Within r2SCAN+rVV10, the band of the torsion of OH bonded to Si (one mode per cell) at the reacting site before the step O-HfI3* + H → O-HfI2* + HI (earlier: HfI4 binds at O-H and loses I as HI) on α-cristobalite SiO2(101) with 4.9 single silanols per nm² (1.6 nm² cell) (remark: not checked against measurements) is found to have an infrared band strength per cell for out-of-plane polarisation of 0.1 km/mol.

The band of the Si-H stretch of SiH3 bonded to Si (the higher in wavenumber of 2 such; one mode per cell) at the reacting site after the step Si2H6(g) → Si2H5* + H* (at the two atoms of one dimer (bare Si and bare C)) on silicon (001) (clean, 2x1 reconstruction) (2.4 nm² cell) was studied in r2SCAN+rVV10 (remark: not checked against measurements; the product may have lower forms), where its infrared band strength per cell for out-of-plane polarisation equals 0.8 km/mol.

Within rev-vdW-DF2, the band of the C-H stretch of CH2 bonded to C and N (mixed with the symmetric C-H stretch of CH3 bonded to N; the lower in wavenumber of 2 such; 2 modes per cell) at the reacting site before the step N-Hf(NH2)(NEtMe)2* + NH3 → N-Hf(NH2)2(NEtMe)* + HNEtMe (earlier: Hf(NEtMe)4 binds at N-H and loses NEtMe as HNEtMe, then NH3 replaces the grafted group's NEtMe with NH2, releasing HNEtMe) on β-Si$_{3}$N$_{4}$(0001) functionalized with NH$_{2}$ at 6.0/nm² and NH at 6.0/nm² (1.5 nm² cell) (remark: not checked against measurements) is found to have an infrared band strength per cell for out-of-plane polarisation of 21 km/mol.